Computed values

## MnLaOTe$_2$ in No. 12
PBEsol+SOC results
density of states within about 0.2 eV of the Fermi energy: 0.309 states/eV per atom
largest atomic spin magnetic moment: 3.996 μB
maximum absolute m$_{orb}$ over all atomic sites: 0.071 μB

## BaAg2Pd in Cmcm, +1.6% biaxial strain in the (100) plane
TPSS results
density of states within about 0.2 eV of the Fermi energy: 0.376 states/eV per atom

## TaSe2 in R-3m, +0.8% biaxial strain in the (0001) plane
LDA results
density of states within about 0.2 eV of the Fermi energy: 0.594 states/eV per atom
average v$_F$: 4.538 10⁵ m/s

## Hf2RhCu3 in P4mm
GGA-PBEsol results
density of states within about 0.2 eV of the Fermi energy: 0.515 states/eV per atom

## Dy2RePt3Si4 in P-4m2
PBEsol+SOC results
density of states within about 0.2 eV of the Fermi energy: 1.665 states/eV per atom
largest atomic spin magnetic moment: 4.549 μB
maximum absolute m$_{orb}$ over all atomic sites: 2.764 μB

## UFe5Si3 in P4/mmm
rev-vdW-DF2 results
remark: doubtful
density of states within about 0.2 eV of the Fermi energy: 0.908 states/eV per atom
spin polarization near E$_F$: -35.18 %
largest atomic spin magnetic moment: 2.286 μB

## Nb$_2$Zr$_2$C$_3$ in No. 12
WC results
density of states within about 0.2 eV of the Fermi energy: 0.314 states/eV per atom

## Ir7Ag in Fm-3m
GGA-PBEsol results
density of states within about 0.2 eV of the Fermi energy: 1.332 states/eV per atom
Hill-averaged shear modulus G$_H$: 170.8 GPa
modulus of elasticity (Hill average): 439.7 GPa
C$_{11}$: 506.9 GPa
C$_{12}$: 262.6 GPa
C$_{44}$: 213.8 GPa

## LaSb in P4/mmm
PBEsol+D3 results
remark: doubtful
density of states within about 0.2 eV of the Fermi energy: 0.470 states/eV per atom
average v$_F$: 4.001 10⁵ m/s

## Sn$_4$Au$_3$ in No. 12
HSE results
density of states within about 0.2 eV of the Fermi energy: 0.332 states/eV per atom

## Ta2WSiC4 in P3m1, +2.25% biaxial strain in the (0001) plane
HSE results
density of states within about 0.2 eV of the Fermi energy: 0.402 states/eV per atom

## SnW$_2$S$_6$ in No. 156
r²SCAN+D3(BJ) results
density of states within about 0.2 eV of the Fermi energy: 0.044 states/eV per atom

## TiMo2Cu in P4mm
r²SCAN results
density of states within about 0.2 eV of the Fermi energy: 0.897 states/eV per atom
average v$_F$: 2.536 10⁵ m/s

## NiPd$_4$Ru$_4$ in No. 139, +1% uniaxial strain along [001]
AM05 results
density of states within about 0.2 eV of the Fermi energy: 1.499 states/eV per atom

## CaCu2Sn2 in P4/nmm
r²SCAN-L results
density of states within about 0.2 eV of the Fermi energy: 0.408 states/eV per atom
ΔE (vs. C2/m phase): 31.07 meV atom⁻¹

## Pt4Au3Sn in I4/mmm
LDA results
density of states within about 0.2 eV of the Fermi energy: 0.380 states/eV per atom